Task: estimate the LAK + Boltzmann transport with a constant relaxation time result for orthorhombic Y2CuGe6 (Amm2) (after r2SCAN structural relaxation, unit cell with b < a < c) (remark: the same calculation in r2SCAN missed its lab check on Hall coefficients for a constant mean free path).
Answer: ordinary low-field Hall coefficient R_H for B ∥ a at 295 K (negative for electrons) 2.81 ×10⁻¹⁰ m³/C, weak-field ordinary Hall coefficient at 295 K with the magnetic field along the b axis 8.43 ×10⁻¹⁰ m³/C, low-field ordinary Hall coefficient R_H at 295 K for B ∥ c 1.63 ×10⁻¹⁰ m³/C and low-field ordinary Hall constant at 295 K, averaged over field directions (positive if hole-like) 4.29 ×10⁻¹⁰ m³/C

Q: What does RPBE give for O at the Σ9 (114)[1-10] symmetric tilt grain boundary in bcc W (one solute atom per 0.85 nm²) (remark: the same calculation in r2SCAN missed its lab check)?
A: The minimum segregation energy over all sites, relative to an interstitial site in bulk W (negative if bound) is -2.84 eV.

Q: What does rev-vdW-DF2//r2SCAN+rVV10 give for the reaction Ti(acac)2* + Hacac(g) → Ti(acac)3* + H* (on O) at a top Ti atom (originally bonded to 5 O) on bare anatase TiO2(101) (1.55 nm² cell) (remark: not checked against measurements; a state may be metastable; crowded by its periodic images)?
A: The reaction energy of the ligand's uptake is -0.54 eV.

Task: estimate the r2SCAN+rVV10 result for MoCl5 adsorbed on a full inhibitor layer of butyltrihydroxysilane (bound by Si(nBu)(OH)3 + OH* → SiC4H11O3* + H2O; 3.6 per nm²), less one molecule per cell, on amorphous Al2O3 with 7.2 OH/nm² (simulation cell cross-section 1.11 nm²) (remark: not checked against measurements; includes a rearrangement of the surface; one patch of a glass that a learned potential made; the reference layer relaxed to a lower form; the slab has a lower form).
Answer: molecular adsorption energy (negative if bound) -1.23 eV

Task: estimate the CCSD(T)//ωB97X-D3(BJ) result for dissociative electron attachment to gas-phase SnCl2(C2H4) yielding SnCl(C2H4)⁻ + Cl (remark: not checked against measurements).
Answer: thermochemical threshold E_th(0 K) 1.97 eV

Q: What does RPBE//rev-vdW-DF2 give for the decomposition of surface-bound AlHCl2 to surface-bound AlHCl and chlorine adatom on Co(0001) (remark: the path may not begin at the reactant's pose; the top lies below the separated reactants or products)?
A: The E_TS − E(gas-phase reactant) is -0.59 eV.

Task: estimate the ωB97M-V result for the gas-phase reaction Ru(acac)3 → Ru(acac)2(CH3) + CH3C(O)CHCO (acac: acetylacetonate) (remark: a bond opens before this saddle, over an unknown barrier).
Answer: TS imaginary mode frequency (absolute value) 124 1/cm, breaking C–C bond length in the transition state 2.327 Å, r(Ru···O) of the scissile bond in the transition structure 3.125 Å and r(Ru···C) of the newly forming bond in the transition structure 2.169 Å

Q: What does a collision-limit estimate on r2SCAN-D4//PBE0-D3(BJ) give for the gas-phase reaction CoI3 → CoI2 + I (remark: not checked against measurements; a ground state's spin is unsure; spin-orbit coupling is treated only roughly; the program warned about an electronic state)?
A: The log10 of an upper bound on the high-pressure rate constant in s⁻¹ at 200 °C is 4.2, the log10 of an upper bound on the high-pressure rate constant in s⁻¹ at 300 °C is 6.1 and the log10 of an upper bound on the high-pressure rate constant in s⁻¹ at 400 °C is 7.5.

Q: What does LAK on r2SCAN geometries give for an In atom (bonded to 6 O at 2.03 to 2.56 Å) in amorphous indium gallium oxide with an atomic In:Ga ratio of 3:1 (defect-free, melt-quenched sample 2) (remark: such values missed their lab check, which had only other elements; a learned potential made the glass)?
A: The C_Q(¹¹⁵In) is -205 MHz.

Q: What does DFT (r2SCAN) give for interstitial N in IrAl (Pm-3m) (another low site, N next to 4 Al and 2 Ir, 1.50 Å from the nearest ideal Ir site) (remark: the real crystal is probably full of vacancies, unlike this ideal one)?
A: The minimum N-Al distance is 1.92 Å and the minimum N-Ir distance is 1.97 Å.

Q: What does transition-state theory on rev-vdW-DF2//r2SCAN+rVV10 give for the reaction O-H* + HfCp(NMe2)3 → O-Hf(C5H5)(NMe2)2* + HNMe2 (HfCp(NMe2)3 = (cyclopentadienyl)tris(dimethylamido)hafnium) at a full inhibitor layer of 2,2,6,6-tetramethyl-3,5-heptanedione (enol) (bound by Hthd + OH* → C11H19O2* + H2O; 1.4 per nm²) on amorphous SiO2 with 4.1 OH/nm² (cell footprint 1.45 nm², gas pressure set to 10 Pa) (remark: not checked against measurements; one patch of a glass that a learned potential made; the reference layer relaxed to a lower form; the slab has a lower form; with estimated vibrations)?
A: The log10 of the net rate per site in s⁻¹ at 150 °C, ignoring competing reactions is -14.9, the log10 of the net rate per site in s⁻¹ at 250 °C, ignoring competing reactions is -13.1 and the log10 of the net rate per site in s⁻¹ at 350 °C, ignoring competing reactions is -11.9.

Task: estimate the DFT (PBEsol) result for P substituting for Sc at the coincidence interface of Al3Sc(111) with Ti-terminated TiN(111) (one solute atom per 0.87 nm², matched at 1:4 surface cells, rotated by 0°, TiN strained by -3.4% and -3.4%) (remark: not checked against measurements; an idealized interface, with no sites tried inside the TiN).
Answer: solute binding energy at the most stable site relative to a substitutional site in bulk Al3Sc, negative if bound -2.06 eV

Q: What does r2SCAN-D4//ωB97X-D3(BJ) give for the gas-phase insertion SiF4 + SiCl2 → SiCl2FSiF3 (remark: the same calculation in ωB97M-V missed its lab check on activation energies)?
A: The ΔH‡ (298 K, singlet path, vs. separated reactants) is 53.8 kJ mol⁻¹.

Q: What does CCSD(T)//ωB97X-D3(BJ) give for the gas-phase electron-impact dissociative ionization NiClBr + e⁻ → Br⁺ + NiCl + 2e⁻ (remark: not checked against measurements)?
A: The thermochemical threshold E_th(0 K) is 15.02 eV.

Q: What does DFT (r2SCAN) give for the (C_i + Ga_Si) complex in Si (overall spin moment 0 μB when the defect charge is +1, 1 μB when it is 0, metastable arrangement when it is +1) (remark: one charge would lose its carrier to a band; this method missed its lab check)?
A: The (+/0) defect level above the top of the valence band is -0.20 eV and the (+/0) defect level below the bottom of the conduction band is 0.98 eV.

Task: estimate the HSE06 ΔSCF on r2SCAN+rVV10 geometries result for a C atom (bonded to 3 H and C; one of 4 alike) of intact adsorbed SiH3(NiPr2) on hydroxylated monoclinic HfO2(-111), with 2.3 terminal OH and 2.3 bridging OH per nm² (coverage 0.76 per nm²) (remark: not checked against measurements).
Answer: chemical shift ΔE_b of the carbon 1s binding energy relative to carbon bonded to 3 hydrogen atoms and to carbon in SiH3(NiPr2) vapour -0.66 eV